Simulation summary

Within DFT-HSE06, a defect pair of a substitutional aluminum impurity at the silicon site and a carbon vacancy defect in zinc-blende silicon carbide (ground-state structure at each charge state q) (remark: not checked against measurements) is found to have a P_min (q = 0), lowest principal value of the elastic dipole tensor Pij (P > 0 for expansion) of -2.8 eV, a second-largest principal component of the elastic dipole tensor for charge state 0 (positive if the defect expands the lattice) of -2.6 eV and a largest principal value of the elastic dipole tensor in charge state 0 (positive for lattice expansion) of 10.9 eV.
Within DD-r²SCAN, a defect pair of a substitutional nitrogen impurity at the phosphorus site and a gallium vacancy defect in zinc-blende gallium phosphide (ground-state structure at each charge state q) (remark: not checked against measurements) is found to have a lowest of the three principal elastic dipole components, charge -2, Fermi level pinned to the VBM (positive = lattice dilation) of -19.3 eV, a P2 (principal elastic dipole components ordered P1 ≤ P2 ≤ P3, positive = expansive), q = -2, EF = E_VBM of -13.7 eV and a highest elastic dipole principal value for the defect with charge -2, Fermi level at the top of the valence band (expansion positive) of -6.1 eV.
A defect pair of a substitutional germanium impurity at the aluminum site and a substitutional zinc impurity at the aluminum site in wurtzite aluminum nitride (ground-state structure at each charge state q) was studied in DD-r²SCAN (remark: not checked against measurements), where its lowest of the three principal elastic dipole components, charge +1, Fermi level pinned to the VBM (positive = lattice dilation) equals 4.0 eV, its P2 (principal elastic dipole components ordered P1 ≤ P2 ≤ P3, positive = expansive), q = +1, EF = E_VBM equals 4.4 eV and its highest elastic dipole principal value for the defect with charge +1, Fermi level at the top of the valence band (expansion positive) equals 9.9 eV.
A defect pair of a substitutional lanthanum impurity at the hafnium site and a substitutional phosphorus impurity at the silicon site in hafnon (hafnium silicate) (ground-state structure at each charge state q) was studied in DFT-HSE06 (remark: the supercell may bias an open shell's anisotropy; not checked against measurements), where its lowest of the three principal elastic dipole components, charge +1, Fermi level pinned to the VBM (positive = lattice dilation) equals 19.7 eV, its P2 (principal elastic dipole components ordered P1 ≤ P2 ≤ P3, positive = expansive), q = +1, EF = E_VBM equals 20.3 eV and its highest elastic dipole principal value for the defect with charge +1, Fermi level at the top of the valence band (expansion positive) equals 23.8 eV.
Within DFT-r2SCAN, a sulfur interstitial in rock-salt magnesium oxide (ground-state configuration along the migration path) (remark: a rival form or path lies close; not checked against measurements) is found to have a lowest of the three principal elastic dipole components, charge +2, Fermi level pinned to the VBM (positive = lattice dilation) of 19.0 eV, a P2 (principal elastic dipole components ordered P1 ≤ P2 ≤ P3, positive = expansive), q = +2, EF = E_VBM of 35.0 eV and a highest elastic dipole principal value for the defect with charge +2, Fermi level at the top of the valence band (expansion positive) of 39.9 eV.
A defect pair of a substitutional gallium impurity at the indium site and a fluorine interstitial in bixbyite indium oxide [Ia-3] (ground-state structure at each charge state q) was studied in DFT-HSE06 (remark: the supercell may bias an open shell's anisotropy; not checked against measurements), where its P_min (q = 0), lowest principal value of the elastic dipole tensor Pij (P > 0 for expansion) equals -4.6 eV, its second-largest principal component of the elastic dipole tensor for charge state 0 (positive if the defect expands the lattice) equals -0.4 eV and its largest principal value of the elastic dipole tensor in charge state 0 (positive for lattice expansion) equals 4.2 eV.
A gold interstitial in bixbyite yttrium oxide (ground-state configuration along the migration path) was studied in DFT-HSE06 (remark: not checked against measurements), where its lowest of the three principal elastic dipole components, charge +1, Fermi level pinned to the VBM (positive = lattice dilation) equals 7.4 eV, its P2 (principal elastic dipole components ordered P1 ≤ P2 ≤ P3, positive = expansive), q = +1, EF = E_VBM equals 16.6 eV and its highest elastic dipole principal value for the defect with charge +1, Fermi level at the top of the valence band (expansion positive) equals 20.3 eV.
Within DFT-r2SCAN, a defect pair of a substitutional fluorine impurity at the oxygen site and a substitutional germanium impurity at the silicon site in α-quartz silica [P3_221] (ground-state structure at each charge state q) (remark: not checked against measurements) is found to have a lowest of the three principal elastic dipole components, charge -1, Fermi level pinned to the VBM (positive = lattice dilation) of -1.3 eV, a P2 (principal elastic dipole components ordered P1 ≤ P2 ≤ P3, positive = expansive), q = -1, EF = E_VBM of -0.2 eV and a highest elastic dipole principal value for the defect with charge -1, Fermi level at the top of the valence band (expansion positive) of 5.7 eV.
A defect pair of a carbon substitutional and an indium substitutional in diamond-cubic germanium [Fd-3m] (ground-state structure at each charge state q) was studied in DD-r²SCAN, where its lowest of the three principal elastic dipole components, charge -1, Fermi level pinned to the VBM (positive = lattice dilation) equals -7.9 eV, its P2 (principal elastic dipole components ordered P1 ≤ P2 ≤ P3, positive = expansive), q = -1, EF = E_VBM equals -7.9 eV and its highest elastic dipole principal value for the defect with charge -1, Fermi level at the top of the valence band (expansion positive) equals -6.1 eV.
A defect pair of a substitutional aluminum impurity at the silicon site and a hydrogen interstitial in zirconium silicate [I4_1/amd] (ground-state structure at each charge state q) was studied in DD-r²SCAN (remark: the pair may not be bound; not checked against measurements), where its lowest of the three principal elastic dipole components, charge -2, Fermi level pinned to the VBM (positive = lattice dilation) equals 6.4 eV, its P2 (principal elastic dipole components ordered P1 ≤ P2 ≤ P3, positive = expansive), q = -2, EF = E_VBM equals 10.5 eV and its highest elastic dipole principal value for the defect with charge -2, Fermi level at the top of the valence band (expansion positive) equals 27.8 eV.
Within DFT-r2SCAN, a defect pair of a substitutional yttrium impurity at the hafnium site and an oxygen vacancy defect in polar orthorhombic hafnium oxide [Pca2_1] (ground-state structure at each charge state q) (remark: not checked against measurements) is found to have a lowest of the three principal elastic dipole components, charge +1, Fermi level pinned to the VBM (positive = lattice dilation) of 4.0 eV, a P2 (principal elastic dipole components ordered P1 ≤ P2 ≤ P3, positive = expansive), q = +1, EF = E_VBM of 7.3 eV and a highest elastic dipole principal value for the defect with charge +1, Fermi level at the top of the valence band (expansion positive) of 10.7 eV.
Within DD-r²SCAN, a defect pair of a substitutional cadmium impurity at the gallium site and a substitutional silicon impurity at the gallium site in wurtzite gallium nitride [P6_3mc] (ground-state structure at each charge state q) (remark: not checked against measurements) is found to have a P_min (q = 0), lowest principal value of the elastic dipole tensor Pij (P > 0 for expansion) of 2.7 eV, a second-largest principal component of the elastic dipole tensor for charge state 0 (positive if the defect expands the lattice) of 3.1 eV and a largest principal value of the elastic dipole tensor in charge state 0 (positive for lattice expansion) of 5.3 eV.
A substitutional scandium impurity at the tin site in rutile tin dioxide [P4_2/mnm] (ground-state structure at each charge state q) was studied in DFT-r2SCAN (remark: not checked against measurements), where its lowest of the three principal elastic dipole components, charge -1, Fermi level pinned to the VBM (positive = lattice dilation) equals 1.1 eV, its P2 (principal elastic dipole components ordered P1 ≤ P2 ≤ P3, positive = expansive), q = -1, EF = E_VBM equals 2.5 eV and its highest elastic dipole principal value for the defect with charge -1, Fermi level at the top of the valence band (expansion positive) equals 5.1 eV.
Within DD-r²SCAN, a defect pair of a substitutional fluorine impurity at the oxygen site and a substitutional magnesium impurity at the aluminum site in rhombohedral perovskite lanthanum aluminate (ground-state structure at each charge state q) (remark: rough, as the host's stress is far from linear; the supercell may bias an open shell's anisotropy; not checked against measurements) is found to have a lowest of the three principal elastic dipole components, charge +2, Fermi level pinned to the VBM (positive = lattice dilation) of 4.7 eV, a P2 (principal elastic dipole components ordered P1 ≤ P2 ≤ P3, positive = expansive), q = +2, EF = E_VBM of 11.8 eV and a highest elastic dipole principal value for the defect with charge +2, Fermi level at the top of the valence band (expansion positive) of 18.1 eV.
Within DFT-r2SCAN, a defect pair of a beryllium vacancy defect and a beryllium vacancy defect in wurtzite beryllium oxide (ground-state structure at each charge state q) (remark: the spin is unsure; not checked against measurements) is found to have a lowest of the three principal elastic dipole components, charge -1, Fermi level pinned to the VBM (positive = lattice dilation) of 1.4 eV, a P2 (principal elastic dipole components ordered P1 ≤ P2 ≤ P3, positive = expansive), q = -1, EF = E_VBM of 6.4 eV and a highest elastic dipole principal value for the defect with charge -1, Fermi level at the top of the valence band (expansion positive) of 7.8 eV.
A defect pair of a substitutional magnesium impurity at the aluminum site and an aluminum vacancy defect in alpha-alumina [R-3c] (ground-state structure at each charge state q) was studied in DFT-r2SCAN (remark: the spin is unsure; the supercell may bias an open shell's anisotropy; not checked against measurements), where its lowest of the three principal elastic dipole components, charge -1, Fermi level pinned to the VBM (positive = lattice dilation) equals -2.8 eV, its P2 (principal elastic dipole components ordered P1 ≤ P2 ≤ P3, positive = expansive), q = -1, EF = E_VBM equals 12.7 eV and its highest elastic dipole principal value for the defect with charge -1, Fermi level at the top of the valence band (expansion positive) equals 19.6 eV.